Simulation summary

crystal; case; functional; remark; isotropic component of the ¹⁷⁷Hf hyperfine tensor [MHz]; ¹⁷⁷Hf anisotropic hyperfine parameter b (A∥ = a + 2b) [MHz]
m-hafnium dioxide; interstitial molybdenum atom, charge -1, spin 1/2, about C1 symmetry, nucleus: Hf with 7 O at 2.12 to 2.27 Å and 1 Mo at 2.53 Å, 2.53 Å from the atom with the most spin; r²SCAN on HSE06 geometries; "hardly checked against measurements for such a metal; the isotropic part lacks core polarization"; 7.71; -0.62